Formula & Case & Functional & Remark & Electronic reaction energy [eV] & Reaction free energy with each gas at 1 bar (200 °C) [eV] & Reaction free energy with each gas at 1 bar (300 °C) [eV] & Reaction free energy with each gas at 1 bar (400 °C) [eV] \\
\hline
reaction 21/10 [AlCl3]2(g) + TiI4(g) + 7/2 H2(g) → TiAl(s) + 14/5 AlCl2I(g) + 2/5 AlI3(g) + 7 HCl(g) & - & RPBE//rev-vdW-DF2 & this method missed its lab check, putting depositions too far uphill & 8.69 & 5.80 & 5.23 & 4.66 \\
reaction Co(tmeda)Cl2(g) + SiCl4(g) + 3 H2(g) → CoSi(s) + tmeda(g) + 6 HCl(g) & tmeda: tetramethylethylenediamine & RPBE//rev-vdW-DF2 & this method missed its lab check, putting depositions too far uphill & 2.14 & 0.59 & 0.29 & -0.01 \\
reaction 2 Ni(CO)4(g) + SiH4(g) → Ni2Si(s) + 8 CO(g) + 2 H2(g) & - & RPBE//rev-vdW-DF2 & this method missed its lab check, putting depositions too far uphill & 3.75 & -1.09 & -2.01 & -2.92 \\
the reaction Rh(acac)(CO)2(g) + 1/2 BH3(g) → Rh(s) + 1/2 BH2OC(CH3)(CHC(CH3)(O))(g) + 2 CHCOH(g) + 1/2 CO2(g) & acac: acetylacetonate & rev-vdW-DF2 & this method missed its lab check, putting depositions too far uphill & 4.04 & 2.77 & 2.53 & 2.29 \\
the reaction Mo(PhEt)2(g) + 1/4 (CH3)3CNH2(g) → Mo(s) + 11/2 CH3CCH(g) + 1/4 CH3CN(g) & PhEt: ethylbenzene & RPBE//rev-vdW-DF2 & this method missed its lab check, putting depositions too far uphill & 8.56 & 3.83 & 2.95 & 2.08 \\
reaction 5/2 [Al(N(CH3)2)3]2(g) + [NiCl2]2(g) → Ni2Al3(s) + 2 Al(N(CH3)2)Cl2(g) + 13/2 HN(CH3)2(g) + 13/2 CH3NCH2(g) & - & rev-vdW-DF2 & this method missed its lab check, putting depositions too far uphill & 6.38 & -3.52 & -5.42 & -7.30 \\
the reaction Ru(EtCp)(dmpd)(g) + 14 O2(g) → Ru(s) + 14 CO2(g) + 10 H2(g) & dmpd: 2,4-dimethylpentadienyl & optB88-vdW//rev-vdW-DF2 & this method missed its lab check, putting depositions too far uphill & -54.66 & -60.99 & -62.01 & -63.06 \\
reaction Al(CH3CH(CH2)CH3)3(g) + IrH(PF3)4(g) → IrAl(s) + 3 CH3C(CH2)CH3(g) + 4 PF3(g) + 2 H2(g) & - & RPBE//rev-vdW-DF2 & this method missed its lab check, putting depositions too far uphill & 1.26 & -4.46 & -5.51 & -6.54 \\
reaction Ir(acac)3(g) + 9 (CH3)2NNH2(g) → Ir(s) + 9 CH3NCH2(g) + 9 HCN(g) + 6 CO(g) + 39/2 H2(g) & acac: acetylacetonate & rev-vdW-DF2 & this method missed its lab check, putting depositions too far uphill & 25.56 & -3.51 & -8.35 & -13.25 \\
reaction Ru(C6H6)(chd)(g) + 16 Al(CH3)2Cl(g) → RuAl2(s) + 6 AlH(CH3)2(g) + 8 Al(CH3)Cl2(g) + 2 C6H6(g) + C2H2(g) + 10 CH3(g) & chd: 1,3-cyclohexadiene & r2SCAN+rVV10//rev-vdW-DF2 & this method missed its lab check, putting depositions too far uphill & 20.98 & 13.06 & 11.76 & 10.45 \\
reaction TiCl4(g) + 3/2 [AlCl3]2(g) + 13/2 H2(g) → Al3Ti(s) + 13 HCl(g) & - & rev-vdW-DF2 & this method missed its lab check, putting depositions too far uphill & 14.09 & 11.27 & 10.68 & 10.10 \\
reaction of gaseous PtF$_6$ with 5/2 SiH$_3$N(CH$_3$)$_2$(g) to give solid PtSi, 3/2 SiF$_4$(g), 5/2 HN(CH$_3$)$_2$(g) and 5/2 H$_2$(g) & - & RPBE//rev-vdW-DF2 & this method missed its lab check, putting depositions too far uphill & -16.66 & -18.07 & -18.38 & -18.70 \\
reaction Ni(CH2CHCH2)Cp(g) + 2 SiH3N(CH3)2(g) → NiSi2(s) + 2 CH3NCH2(g) + 4 C2H2(g) + 5 H2(g) & - & rev-vdW-DF2 & this method missed its lab check, putting depositions too far uphill & 9.74 & 3.51 & 2.42 & 1.31 \\
reaction 3/2 [RhCl3]2(g) + 7 SiH4(g) → Rh3Si4(s) + 3 SiHCl3(g) + 25/2 H2(g) & - & RPBE//rev-vdW-DF2 & this method missed its lab check, putting depositions too far uphill & -16.03 & -19.47 & -20.10 & -20.77 \\
reaction 1/4 CoSi(s) + SiHCl3(g) → 1/4 CoSi2(s) + 3/4 SiCl4(g) + 1/2 H2(g) & - & rev-vdW-DF2 & not checked against measurements & -0.05 & -0.12 & -0.13 & -0.14 \\
the reaction MoOCl4(g) + 5 SiH3N(CH3)2(g) → MoSi2(s) + 5 CH3NCH2(g) + 2 SiCl2(g) + SiO(g) + 10 H2(g) & - & RPBE//rev-vdW-DF2 & this method missed its lab check, putting depositions too far uphill & 6.42 & -2.22 & -3.75 & -5.29 \\
reaction Ni(iPr-dad)2(g) + Al(CH3)3(g) → NiAl(s) + 5 CH3CCH(g) + 4 HCN(g) + 17/2 H2(g) & iPr-dad: 1,4-diisopropyl-1,4-diazabutadiene & RPBE//rev-vdW-DF2 & this method missed its lab check, putting depositions too far uphill & 14.76 & 1.47 & -0.81 & -3.09 \\
reaction 4 RuCp2(g) + 26 Al(CH3)2Cl(g) → Ru4Al13(s) + 13 Al(CH3)Cl2(g) + 20 C2H2(g) + 39 CH3(g) & - & r2SCAN+rVV10//rev-vdW-DF2 & this method missed its lab check, putting depositions too far uphill & 100.79 & 66.81 & 60.78 & 54.76 \\
the reaction 2 TiI4(g) + SiCl4(g) + 4 H2(g) → TiSi(s) + TiCl4(g) + 8 HI(g) & - & r2SCAN+rVV10//rev-vdW-DF2 & this method missed its lab check, putting depositions too far uphill & 5.98 & 4.27 & 3.96 & 3.66 \\
the reaction 3 MoOCl4(g) + SiCl4(g) + 11 H2(g) → Mo3Si(s) + 16 HCl(g) + 3 H2O(g) & - & rev-vdW-DF2 & this method missed its lab check, putting depositions too far uphill & 4.10 & 1.39 & 0.71 & 0.05 \\
reaction [RuCl2(CO)3]2(g) + 5 SiH4(g) → Ru2Si3(s) + 2 SiCl2(g) + 6 CO(g) + 10 H2(g) & - & RPBE//rev-vdW-DF2 & this method missed its lab check, putting depositions too far uphill & 2.13 & -6.12 & -7.67 & -9.23 \\
reaction Ru(Me-amd)2(CO)2(g) + 1/2 Si2H6(g) → RuSi(s) + 2 CH3NCCH2(g) + 2 HCN(g) + 2 CO(g) + 9/2 H2(g) & Me-amd: N,N'-dimethylacetamidinate & rev-vdW-DF2 & this method missed its lab check, putting depositions too far uphill & 7.54 & 0.40 & -0.84 & -2.10 \\
reaction Sc(acac)3(g) + 3 [AlI3]2(g) + 6 H2(g) → Al3Sc(s) + 3 Al(acac)I2(g) + 12 HI(g) & acac: acetylacetonate & RPBE//rev-vdW-DF2 & this method missed its lab check, putting depositions too far uphill & 10.72 & 6.74 & 6.00 & 5.28 \\
reaction Al(C2H5)3(g) + 1/3 [CuI]3(g) → Cu(s) + Al(C2H5)2I(g) + 1/2 C2H4(g) + 1/2 C2H6(g) & - & r2SCAN+rVV10//rev-vdW-DF2 & this method missed its lab check, putting depositions too far uphill & -1.06 & -1.43 & -1.51 & -1.59 \\